Computed values

gold (Au) in Im$\bar{3}$m, no. 229, neutral Au vacancy (VAu), 32-atom simulation cell, with respect to the elemental phases; MACE-MPA-0 (machine-learned potential); formation enthalpy 0.53 eV [experiment: Au (fcc, Fm-3m): vacancy formation energy = 0.96 eV (single vacancy, reanalysis of the same data, X-ray and bulk expansion)]
Nb6BiSb in Pm-3; rSCAN; average DOS within approximately ±0.4 eV of the Fermi level 0.608 states/eV per atom; mixing energy relative to Nb$_{3}$Sb and Nb$_{3}$Bi in the Pm$\bar{3}$n structure 2.494 meV atom⁻¹
ordered Hf$_{0.5}$Zr$_{0.5}$S$_{2}$ in P2/m, no. 10, +2% biaxial strain in the (100) plane (hexagonal {0001}); PBE+D3(BJ); a-axis lattice constant 5.697 Å; cell parameter along the b axis 3.694 Å; lattice constant c 6.394 Å
Sn$_{4}$C$_{3}$Ge in P3m1, no. 156, (11$\bar{2}$0) surface, thickness t = 7.5 Å; PBE; nearest-neighbor distance averaged over all atoms 2.211 Å; z$_{max}$ − z$_{min}$ of the slab's atomic positions 7.598 Å; smallest interatomic separation 2.076 Å